{"compound": "hexagonal Ti₆PtGe₂", "space_group": "No. 189", "method": "r2SCAN+SOC", "density of states within about 0.2 eV of the Fermi level [states/eV per atom]": 0.866}